trigonal ordered TiS<sub>0.75</sub>Se<sub>0.25</sub>Te (No. 156)
functional: vdW-DF2
volume: 26.6 Å³ per atom

rhombohedral AlAs<sub>2</sub>B (No. 160)
functional: RPA@r2SCAN
heat of formation: -0.18 eV per atom

GdPdBi (P4/nmm)
functional: PET-OMat-S (machine-learned potential)
volume: 27.7 Å³ per atom

tetragonal Co<sub>3</sub>Sb<sub>4</sub>Sr<sub>2</sub> (No. 115)
functional: PBEsol+DMFT
maximum dynamically screened moment of a d shell in the paramagnetic state: 0.589 μ_B
largest unscreened (instantaneous) d-shell local moment: 1.463 μ_B
quasiparticle mass enhancement factor m*/m<sub>b</sub>: 1.763

hexagonal Cd<sub>3</sub>S<sub>2</sub>Te (No. 186)
functional: r2SCAN
elastic stiffness coefficient c<sub>33</sub>: 83.51 GPa
elastic stiffness coefficient c<sub>44</sub>: 12.52 GPa
Poisson's ratio ν<sub>H</sub> in the Hill approximation: 0.366
longitudinal sound velocity v<sub>l</sub> (polycrystalline): 3.746 km s⁻¹
v<sub>t</sub> (polycrystal): 1.724 km s⁻¹
elastic Debye temperature θ<sub>D</sub>: 189.3 K

C10H10O4S2 (P-1), at 8 GPa
functional: PBEsol+D3(BJ)
calculated direct gap E<sub>g</sub>,dir: 2.841 eV

hexagonal cadmium(II) telluride (CdTe) (No. 181)
functional: vdW-DF2
bulk elastic modulus: 32 GPa
measured: CdTe (4-coordinated): bulk modulus 42 GPa

monoclinic Cl<sub>4</sub>CsK<sub>2</sub>Tl (No. 10), (010) in-plane biaxial strain of +1.5%
functional: TASK
CBM effective mass: 1.80 mₑ

V2WSiGe5 (P1), -3.6% uniaxial strain along [010]
functional: HSE06
mean density of states in a window of roughly ±0.2 eV centred on E<sub>F</sub>: 0.272 states/eV per atom
strain energy: 19.26 meV atom⁻¹
uniaxial tensile stress (negative in compression): -12.37 GPa

monoclinic As<sub>2</sub>In<sub>3</sub>P (No. 8)
functional: HSE06
energy relative to the Pm ordering with 44% unlike pairs: 1.943 meV atom⁻¹

rhombohedral LiNi<sub>4</sub>Sb<sub>2</sub> (No. 166)
functional: HISS
remark: doubtful: it relaxed to a cell whose proportions differ from the given one's by over 8%
volume: 15.0 Å³ per atom

orthorhombic tridymite (silicon(IV) oxide) (No. 20), under uniaxial strain of +1% in the [100] direction
functional: WC
CBM effective mass: 1.30 mₑ
measured: SiO2 (amorphous): electron mass 0.5 m_e (film, tunnelling effective mass, thermally grown thin oxide, Fowler-Nordheim tunnelling)